Crystal  Space group  Method  Debye temperature from elastic wave velocities [K]
Cs4AuIBrCl  P2/m  PET-MAD-S 1.6 (machine-learned potential)  103.2
LaSn3P4  Pm-3m  DFT (LDA)  300.9
Ti3Ta2NbCu3Ru3  Cmm2  DFT-HSE06  381.9
SrCaPt2Mg  Imm2  DFT-PBEsol  236.9